With PBEsol ΔSCF on r²SCAN+rVV10 geometries, we obtain for a Ti atom (in C8H19O3Ti; bonded to 3 O, and to 2 O of the surface) of the adsorbed product of the step O-Ti(OtBu)3* + H2O → O-Ti(OH)(OtBu)2* + tBuOH (earlier: Ti(OtBu)4 binds at O-H and loses OtBu as tBuOH) on hydroxylated anatase TiO2(001), with 4.7 terminal OH per nm² (coverage 0.78 per nm²) (remark: its lab check passed, but had no case like this; the real surface's full reconstruction is left out; the product may have lower forms; less sure for a transition metal in a compound) a core-level Ti 2p3/2 binding-energy shift (relative to the substrate's own line) of -0.50 eV.
Calculations on a Ti atom (in C6H18N3Ti; bonded to 3 N, and to 2 O of the surface) of the adsorbed product of the step Ti(NMe2)4 → Ti(NMe2)3* + NMe2* on W(110) with one threefold-site O atom per two top-layer W atoms (2×1 periodicity) (coverage = 0.88/nm2) with RPBE ΔSCF on r²SCAN+rVV10 geometries (remark: not checked against measurements; the product may have lower forms; less sure for a transition metal in a compound) yield a core-level Ti 2p3/2 binding-energy shift (relative to Ti bonded to 4 N in gaseous Ti(NMe2)4, after adding the adsorbate-free surface's work function) of -0.30 eV.
Calculations on a surface Ti atom (bonded to 5 N, and to C of the adsorbate; level with the adsorbate-free surface's top heavy atom) beside intact adsorbed CF3 on clean TiN(100) slab (coverage = 0.86/nm2) with PBEsol ΔSCF on r²SCAN+rVV10 geometries (remark: its lab check passed, but had no case like this) yield a core-level Ti 2p3/2 binding-energy shift (relative to the substrate's own line) of 0.11 eV.
With r²SCAN ΔSCF on r²SCAN+rVV10 geometries, we obtain for a Ti atom (bonded to 4 Br, and to O and Ir of the surface) of intact adsorbed TiBr4 on Ir(111)-(2×2)-O (θ = 1/4, fcc sites) (coverage = 0.98/nm2) (remark: not checked against measurements; at best metastable, as a reacted form is lower; a bond of the surface opens; less sure for a transition metal in a compound) a core-level Ti 2p3/2 binding-energy shift (relative to Ti bonded to 4 Br in gaseous TiBr4, after adding the adsorbate-free surface's work function) of -3.01 eV, an initial-state part of the Ti 2p3/2 shift (relative to Ti bonded to 4 Br in gaseous TiBr4, after adding the adsorbate-free surface's work function) of -0.33 eV and a final-state (screening) part of the Ti 2p3/2 shift (relative to Ti bonded to 4 Br in gaseous TiBr4, after adding the adsorbate-free surface's work function) of -2.68 eV.
With PBEsol ΔSCF on r²SCAN+rVV10 geometries, we obtain for a Ti atom (bonded to 4 O, and to O of the surface) of intact adsorbed Ti(OMe)4 on hydroxylated α-Al2O3(0001), with 15.3 bridging OH per nm² (coverage 0.73 per nm²) (remark: not checked against measurements; less sure, as electrons probably drifted into a level that the hole pulls down; less sure for a transition metal in a compound) a core-level Ti 2p3/2 binding-energy shift (relative to Ti bonded to 4 O in gaseous Ti(OMe)4) of -0.63 eV.
With r²SCAN ΔSCF on r²SCAN+rVV10 geometries, we obtain for a Ti atom (bonded to 4 I, and to 3 Si and 4 Ni of the surface) of intact adsorbed TiI4 on clean NiSi(010) surface (indexed in Pnma with b as the shortest axis) (coverage = 0.89/nm2) (remark: not checked against measurements; the thin slab distorts; the surface is metastable, as it has a lower form; partly dissociated, with a bond stretched by over 18%; at best metastable, as a reacted form is lower; less sure for a transition metal in a compound) a core-level Ti 2p3/2 binding-energy shift (relative to Ti bonded to 4 I in gaseous titanium tetraiodide, after adding the adsorbate-free surface's work function) of -3.92 eV, an initial-state part of the Ti 2p3/2 shift (relative to Ti bonded to 4 I in gaseous titanium tetraiodide, after adding the adsorbate-free surface's work function) of -1.14 eV and a final-state (screening) part of the Ti 2p3/2 shift (relative to Ti bonded to 4 I in gaseous titanium tetraiodide, after adding the adsorbate-free surface's work function) of -2.78 eV.
Calculations on a Ti atom (bonded to 4 I, and to Ru of the surface) of intact adsorbed TiI4 on adsorbate-free Ru (0001) facet (coverage = 0.99/nm2) with PBEsol ΔSCF on r²SCAN+rVV10 geometries (remark: not checked against measurements; partly dissociated, with a bond stretched by over 18%; at best metastable, as a reacted form is lower; less sure for a transition metal in a compound) yield a core-level Ti 2p3/2 binding-energy shift (relative to Ti bonded to 4 I in gaseous titanium tetraiodide, after adding the adsorbate-free surface's work function) of -3.39 eV.